Crystal; Symmetry; Theory; Result
V₂CoPd₆; No. 69; r2SCAN; "site-resolved magnetic moment (V) 1.55 μB; site-resolved magnetic moment (Co) -2.03 μB"
Fr2PaF6; P-3m1; r2SCAN; site-resolved magnetic moment (Pa) 0.78 μB
Ag₆CuCl₁₂; No. 2; r2SCAN+U+rVV10; site-resolved magnetic moment (Cu) 0.55 μB
CaCuMgF₆; No. 15; r2SCAN+U; site-resolved magnetic moment (Cu) 0.82 μB